crystal, symmetry, expt., method, result
C5H4O2N4, P-1, -, r2SCAN+rVV10, C 2p PDOS per atom integrated over occupied states 2.1; normalized first moment of the occupied C 2p projected density of states about the VBM -6.14 eV; H 1s PDOS per atom integrated over occupied states 0.6; normalized first moment of the occupied H 1s projected density of states about the VBM -7.43 eV; O 2p PDOS per atom integrated over occupied states 4.6; normalized first moment of the occupied O 2p projected density of states about the VBM -3.83 eV
Ga₄CuIrSc₂, "Amm2, no. 38", -, r2SCAN, Fermi-level DOS projected onto Sc 3d orbitals (per eV per Sc atom) 0.63; Fermi-level DOS projected onto Ir 5d orbitals (per eV per Ir atom) 0.33; Fermi-level DOS projected onto Cu 3d orbitals (per eV per Cu atom) 0.079; Fermi-level DOS projected onto Ga 4s orbitals (per eV per Ga atom) 0.023; Fermi-level DOS projected onto Ga 4p orbitals (per eV per Ga atom) 0.22
V2WMo2, R-3m, -, r2SCAN, rigidity modulus 94.5 GPa; Young's modulus E 252 GPa; Poisson's ratio 0.33; ρ 10.8 g/cm^3; K 252 GPa; universal elastic anisotropy (A_U) 0.53
LaFeO₄, "P1̄, no. 2", -, r2SCAN+U, EFG tensor eigenvalue V_zz for La 11.2 ×10²¹ V/m²; EFG asymmetry (La) 0.13; magnitude of C_Q(La) 55.7 MHz; maximum lanthanum nuclear quadrupole resonance (NQR) frequency 11.9 MHz; EFG tensor eigenvalue V_zz for Fe -8.95 ×10²¹ V/m²; EFG asymmetry (Fe) 0.62
ordered Sr₂MgW₀.₆Mo₀.₄O₆, "I4/m, no. 87", -, r2SCAN with spin–orbit coupling, valence-band spin splitting 0.00 meV; spin-splitting coefficient α_VB 0.00 eV Å; conduction-electron spin splitting 0.00 meV; conduction-band spin-splitting constant α 0.00 eV Å
moganite-type AlPO₄, -, "AlPO4 (hexagonal, P3121): density 2.59 g/cm³ (298 K)", r2SCAN, energy above hull (E_hull) 0.0 meV per atom; cohesive energy E_c 5.91 eV/atom; ρ 2.62 g/cm^3
InAg₂SrS₄, "I4̄2m, no. 121", -, r2SCAN, rigidity modulus 21.7 GPa; Young's modulus E 57.5 GPa; Poisson's ratio 0.33; ρ 4.93 g/cm^3; K 51.6 GPa; universal elastic anisotropy (A_U) 0.78
NiCaP₄O₁₂, "C2/c, no. 15", -, r2SCAN+U, Ni 3d PDOS per atom integrated over occupied states 8.2; normalized first moment of the occupied Ni 3d projected density of states about the VBM -1.84 eV; P 3p PDOS per atom integrated over occupied states 1.1; normalized first moment of the occupied P 3p projected density of states about the VBM -5.76 eV; O 2p PDOS per atom integrated over occupied states 5.1; normalized first moment of the occupied O 2p projected density of states about the VBM -2.94 eV
Mn₃Ta₂Ti, "P4/mmm, no. 123", -, r2SCAN, net magnetization 0.09 μB/atom
Zr₂SrF₁₁, "Ibam, no. 72", -, HSE06, computed E_g 0.00 eV
FeMnBaAs₂, "I4̄m2, no. 119", -, r2SCAN, single-crystal elastic constant C11 104 GPa; single-crystal elastic constant C12 23.2 GPa; single-crystal elastic constant C13 36.2 GPa; single-crystal elastic constant C33 84.9 GPa; single-crystal elastic constant C44 29.4 GPa; single-crystal elastic constant C66 35.3 GPa
HfS₂, "Fd3̄m, no. 227", HfS2 (hexagonal): band gap 2.0 eV (indirect), HSE06, computed E_g 1.43 eV
TlKCsSb, "Amm2, no. 38", -, r2SCAN+rVV10, magnitude of C_Q(K) 2.38 MHz; maximum potassium nuclear quadrupole resonance (NQR) frequency 1.22 MHz; EFG tensor eigenvalue V_zz for Tl 66.8 ×10²¹ V/m²; EFG asymmetry (Tl) 0.21; EFG tensor eigenvalue V_zz for Sb 7.80 ×10²¹ V/m²; EFG asymmetry (Sb) 0.14
FeLaNaO₄, "I4mm, no. 107", -, r2SCAN+U, minimum Fe–O interatomic distance 1.84 angstrom; minimum La–O interatomic distance 2.29 angstrom; minimum Na–O interatomic distance 2.37 angstrom
AlNb₅Sb₂, "I4/mcm, no. 140", -, r2SCAN, computed band gap with SOC 0.00 eV
Mn2RhAu, Pmmm, -, r2SCAN, volume per atom 14.9 A^3/atom
WIn₂O₆, "Pnnm, no. 58", -, r2SCAN with spin–orbit coupling, band gap E_g including spin-orbit coupling (r2SCAN) 2.84 eV
MoRu₂Si, "P4/mmm, no. 123", -, r2SCAN, mean atoms-in-molecules (AIM) charge on Ru -0.75 e; mean atoms-in-molecules (AIM) charge on Mo 0.65 e; mean atoms-in-molecules (AIM) charge on Si 0.85 e
BaGeI₆O₁₈, "R3, no. 146", -, r2SCAN, magnitude of C_Q(Ge) 0.633 MHz; maximum germanium nuclear quadrupole resonance (NQR) frequency 0.106 MHz
Ti₂Sc₂O₇, "C2/m, no. 12", -, r2SCAN, valence-band separation E_v1 − E_v2 0.16 eV
Rh₉WTi₂, "P4/mmm, no. 123", -, r2SCAN, single-crystal elastic constant C11 425 GPa; single-crystal elastic constant C12 192 GPa; single-crystal elastic constant C13 192 GPa; single-crystal elastic constant C33 418 GPa; single-crystal elastic constant C44 193 GPa; single-crystal elastic constant C66 199 GPa
GaMnMgO₄, "P4₁22, no. 91", -, HSE06, computed direct band gap 3.24 eV
CuSO₃, "C2/m, no. 12", -, r2SCAN+rVV10, mean atoms-in-molecules (AIM) charge on Cu 1.19 e; mean atoms-in-molecules (AIM) charge on S 2.65 e; mean atoms-in-molecules (AIM) charge on O -1.28 e
InRh₃Y₄, "P4/mmm, no. 123", -, r2SCAN, volume-normalized absorption cross section of a small nanosphere in water (400–700 nm) 22 μm²/μm³; volume-normalized absorption cross section of a small nanosphere in water (700–1350 nm) 8.1 μm²/μm³
CuLa₂CsSe₃S, "Cmcm, no. 63", -, r2SCAN+rVV10, density of states effective mass for electrons 0.77 m₀; effective conduction band density of states (300 K) 1.7e+19 cm⁻³; ΔE to next CB 0.03 eV; valence-band hole effective mass 3.6 m₀; m_h* (DOS) 5.5 m₀; 300 K effective density of valence-band states N_V 3.3e+20 cm⁻³
SnCu₂, "P4/nmm, no. 129", -, r2SCAN, bulk modulus B_0 105 GPa
UPaMgO₆, "P3̄1c, no. 163", -, r2SCAN shifted to the HSE06 gap, n(0) 2.01; electronic contribution to the dielectric constant 4.06; real part of the complex refractive index at 589 nm 2.05; optical birefringence (λ → ∞) 0.037; birefringence at 589 nm 0.039; V_d 38
Ca₂Fr₃I₂Br₅, "I4/mmm, no. 139", -, r2SCAN+rVV10, energy above hull (E_hull) 0.0 meV per atom; ρ 4.73 g/cm^3; formation energy per atom including spin-orbit coupling -2.101 eV/atom
Ca5Rh2Sn, I4/mcm, -, r2SCAN, density of states at the Fermi level 0.34 per eV per atom
TaZrTlO₆, "P4₂nm, no. 102", -, r2SCAN, mean atoms-in-molecules (AIM) charge on Tl 1.72 e; mean atoms-in-molecules (AIM) charge on Zr 2.72 e; mean atoms-in-molecules (AIM) charge on Ta 3.06 e; mean atoms-in-molecules (AIM) charge on O -1.25 e
AuLaAs₂, "Pnma, no. 62", -, r2SCAN, ΔE_f -0.93 eV/atom
ordered NbGa₀.₅Al₀.₅, "P2₁/m, no. 11", -, r2SCAN, volume-normalized absorption cross section of a small nanosphere in water (400–700 nm) 13 μm²/μm³; volume-normalized absorption cross section of a small nanosphere in water (700–1350 nm) 4.9 μm²/μm³